{"compound": "uncovered (111) face of iridium", "system": "C atom (in C4H10NSi; bonded to 2 H, N and C; one of 2 alike) of reacted SiH3(NEt2) (split into C4H10NSi (on Ir) and 3 × H (on Ir)), at a coverage of 0.98/nm²", "method": "PBEsol ΔSCF on r2SCAN+rVV10 geometries", "remark": "its lab check passed, but had no case like this; other products may be lower; the hole is probably overscreened in this small cell; a charge-transfer final state, so the main line may lie higher", "carbon 1s electron binding energy below the Fermi level after calibration against a single experimental peak [eV]": 285.63}
{"compound": "pseudomorphic Pd on Ta(110)", "method": "r2SCAN+rVV10", "lower principal misfit strain (positive if stretched) (against its own fcc (111)) [%]": -2.2, "higher principal misfit strain (positive if stretched) (against its own fcc (111)) [%]": 19.7, "biaxial misfit strain relative to bcc (110) at equal atomic volume (tensile positive) [%]": 6.7}
{"compound": "a Ge dangling bond (backed by three O) near the interface of nitrided GeO2 on Ge(001)", "system": "5.1 Å into the amorphous GeO2 from interface 1", "method": "HSE06 hybrid DFT", "remark": "one site in one model; shallow levels aren't counted; the defect moves or rebonds away from this site", "stable defect charge at EF − EV = 0, with EV that of Ge [e]": 1, "equilibrium defect charge for the Fermi level at EC of Ge [e]": -1}
{"compound": "MgO", "space_group": "Fm-3m", "system": "Zr on Mg's site, in its lowest form at each charge", "method": "HSE06 hybrid DFT", "remark": "not checked against measurements", "E(0/+1) - E_VBM [eV]": 5.86, "pressure coefficient of the energy separation from the VBM up to the (+1/0) level [meV/GPa]": 6, "d[EC − ε(+1/0)]/dP [meV/GPa]": 58}